DFT results

compound; symmetry; system; theory; remark; result
Co(BF4)F; C2/c; -; r²SCAN+U; without LO-TO splitting; highest phonon wavenumber at q = 0 (without LO–TO splitting) 1093 cm⁻¹
CuAu-ordered InCuSe₂; -; -; r²SCAN+rVV10; may be too low, without LO-TO splitting; highest phonon frequency ω_max 236 cm⁻¹
FeCrP; Pnma; -; r²SCAN; -; "mean coefficient of linear thermal expansion at 100 K 3.5 ×10⁻⁶ K⁻¹; mean coefficient of linear thermal expansion at 200 K 7.5 ×10⁻⁶ K⁻¹; mean coefficient of linear thermal expansion at room temperature 9.0 ×10⁻⁶ K⁻¹; mean coefficient of linear thermal expansion at 400 K 9.7 ×10⁻⁶ K⁻¹; mean coefficient of linear thermal expansion at 500 K 10.0 ×10⁻⁶ K⁻¹; mean coefficient of linear thermal expansion at 700 K 10.4 ×10⁻⁶ K⁻¹"
BaGd2Sc2O7; P42/mnm; -; r²SCAN; -; "Ba root mean square displacement (1D RMSD) at 298 K 0.082 Å; Gd root mean square displacement (1D RMSD) at 298 K 0.066 Å; Sc root mean square displacement (1D RMSD) at 298 K 0.062 Å; O root mean square displacement (1D RMSD) at 298 K 0.085 Å"
RbSbB2O6; Cc; -; r²SCAN; -; E_f -2.21 eV/atom
Ca2SnO2S2; C2/m; at 300 K; r²SCAN; -; "phonon frequency below which 50% of the heat is carried 61 cm⁻¹; phonon frequency below which 90% of the heat is carried 223 cm⁻¹"
triclinic V₂NiO₆; -; -; r²SCAN+U; -; "Ni rms displacement from equilibrium along a, ⟨u_a²⟩^(1/2), at 298 K 0.074 Å; root-mean-square displacement of nickel atoms along b at 298 K 0.072 Å; rms displacement of Ni along c at 298 K 0.065 Å; V rms displacement from equilibrium along a, ⟨u_a²⟩^(1/2), at 298 K 0.068 Å; root-mean-square displacement of vanadium atoms along b at 298 K 0.063 Å; rms displacement of V along c at 298 K 0.066 Å"
CaB₂C₂; I4/mcm; -; r²SCAN; -; "Ca root mean square displacement (1D RMSD) at 298 K 0.073 Å; B root mean square displacement (1D RMSD) at 298 K 0.065 Å; C root mean square displacement (1D RMSD) at 298 K 0.070 Å"